DFT results

Crystal, Symmetry, System, Functional, Remark, Result
YHf3N4, Cmmm, -, "r2SCAN, harmonic", -, "r2SCAN frequency of the lowest optical mode at Γ (negative values denote imaginary frequencies) 102 cm^-1; r2SCAN frequency of the highest-lying Γ phonon before the LO-TO correction 574 cm^-1; r2SCAN frequency of the softest cell-doubling mode (imaginary shown as negative) 87 cm^-1; wavenumber of the largest imaginary mode at the r²SCAN level (written as negative, 0 if absent) 0 cm^-1; highest phonon frequency calculated with r2SCAN 574 cm^-1; first moment of the normalized r2SCAN phonon density of states 317 cm^-1"
(112)-oriented BeSnP2 surface, I-42d, -, r2SCAN+rVV10, may be polar, surface energy per unit area 1.15 J/m^2
Sr4Ti5Si4O22, C2/m, -, r²SCAN, -, ρ 4.11 g cm⁻³; energy relative to competing phases -8 meV atom⁻¹; E_coh 6.51 eV atom⁻¹
Ag3TeSe4, Cmmm, "wavelength: 633, thickness: 10", PBEsol, -, lowest principal plasma energy 4.68 eV; ratio of the two largest principal plasma energies (smaller/larger) 0.99; 633 nm reflectivity 71 %; −ε1/ε2 at 633 nm 0.76; CIE 1976 lightness (L*) 87; red–green coordinate a* -2